With DFT (r2SCAN), we obtain for Pb2BiTaO6 (R-3, no. 148) an electron density-of-states effective mass of 0.78 mₑ, an effective DOS Nc (T = 300 K) of 1.7e+19 per cm³, an energy separation to the next conduction band of 1.20 eV, a valence-band hole effective mass of 0.60 mₑ, a density of states effective mass of holes of 1.3 mₑ and a valence-band effective DOS at 300 K of 3.8e+19 per cm³.
With DFT (r2SCAN), we obtain for Mg14CdZnO16 (Pmmm) an electron density-of-states effective mass of 0.36 mₑ, an effective DOS Nc (T = 300 K) of 5.5e+18 per cm³, an energy separation to the next conduction band of 2.67 eV, a valence-band hole effective mass of 0.76 mₑ, a density of states effective mass of holes of 1.8 mₑ and a valence-band effective DOS at 300 K of 6.3e+19 per cm³.
With DFT (r2SCAN), we obtain for LaAg3F12 (R-3c, no. 167) an electron density-of-states effective mass of 28 mₑ, an effective DOS Nc (T = 300 K) of 3.8e+21 per cm³, an energy separation to the next conduction band of 0.00 eV, a valence-band hole effective mass of 13 mₑ, a density of states effective mass of holes of 21 mₑ and a valence-band effective DOS at 300 K of 2.5e+21 per cm³.
With DFT (r2SCAN), we obtain for Sr(N3)Cl (P21/m) an electron density-of-states effective mass of 1.2 mₑ, an effective DOS Nc (T = 300 K) of 3.4e+19 per cm³, an energy separation to the next conduction band of 0.20 eV, a valence-band hole effective mass of 8.3 mₑ, a density of states effective mass of holes of 13 mₑ and a valence-band effective DOS at 300 K of 1.1e+21 per cm³.
Calculations on K2Bi(IO3)5 (Aem2, no. 39) with DFT (r2SCAN) yield an electron density-of-states effective mass of 2.7 mₑ, an effective DOS Nc (T = 300 K) of 1.1e+20 per cm³, an energy separation to the next conduction band of 0.00 eV, a valence-band hole effective mass of 2.8 mₑ, a density of states effective mass of holes of 2.7 mₑ and a valence-band effective DOS at 300 K of 1.1e+20 per cm³.
Calculations on Cu2Mg3(AsO4)3 (C2/c) with DFT (r2SCAN) yield an electron density-of-states effective mass of 15 mₑ, an effective DOS Nc (T = 300 K) of 1.5e+21 per cm³, an energy difference from the first conduction band to the next with the same spin of 1.42 eV, a valence-band hole effective mass of 3.5 mₑ, a density of states effective mass of holes of 7.7 mₑ and a valence-band effective DOS at 300 K of 5.3e+20 per cm³.
Calculations on CmMnAsO (P4/nmm, no. 129) with DFT (r2SCAN) yield an electron density-of-states effective mass of 4.8 mₑ, an effective DOS Nc (T = 300 K) of 2.7e+20 per cm³, an energy difference from the first conduction band to the next with the same spin of 0.05 eV, a valence-band hole effective mass of 0.61 mₑ, a density of states effective mass of holes of 1.9 mₑ and a valence-band effective DOS at 300 K of 6.5e+19 per cm³.
Calculations on Bi5TiNbWO15 (C2, no. 5) with DFT (r2SCAN) yield an electron density-of-states effective mass of 2.2 mₑ, an effective DOS Nc (T = 300 K) of 8.1e+19 per cm³, an energy separation to the next conduction band of 0.69 eV, a valence-band hole effective mass of 3.6 mₑ, a density of states effective mass of holes of 4.5 mₑ and a valence-band effective DOS at 300 K of 2.4e+20 per cm³.
With r²SCAN+rVV10, we obtain for SrYAlSe4 (P21/m) an electron density-of-states effective mass of 0.50 mₑ, an effective DOS Nc (T = 300 K) of 9e+18 per cm³, an energy separation to the next conduction band of 0.94 eV, a valence-band hole effective mass of 0.66 mₑ, a density of states effective mass of holes of 1.1 mₑ and a valence-band effective DOS at 300 K of 2.9e+19 per cm³.
With DFT (r2SCAN), we obtain for TlAgF2 (Amm2, no. 38) an electron density-of-states effective mass of 0.50 mₑ, an effective DOS Nc (T = 300 K) of 8.9e+18 per cm³, a valence-band hole effective mass of 1.4 mₑ, a density of states effective mass of holes of 5.0 mₑ, a valence-band effective DOS at 300 K of 2.8e+20 per cm³ and an energy spacing of the two uppermost valence bands of 0.80 eV.
With r²SCAN+rVV10, we obtain for SrCa2Se3 (P-3m1, no. 164) an electron density-of-states effective mass of 1.0 mₑ, an effective DOS Nc (T = 300 K) of 2.5e+19 per cm³, an energy separation to the next conduction band of 1.60 eV, a valence-band hole effective mass of 0.78 mₑ, a density of states effective mass of holes of 1.2 mₑ and a valence-band effective DOS at 300 K of 3.1e+19 per cm³.
With r²SCAN+rVV10, we obtain for C16H10CdCl2N10S2 (P-1, no. 2) an electron density-of-states effective mass of 4.8 mₑ, an effective DOS Nc (T = 300 K) of 2.7e+20 per cm³, an energy separation to the next conduction band of 0.48 eV, a valence-band hole effective mass of 4.5 mₑ, a density of states effective mass of holes of 6.4 mₑ and a valence-band effective DOS at 300 K of 4.1e+20 per cm³.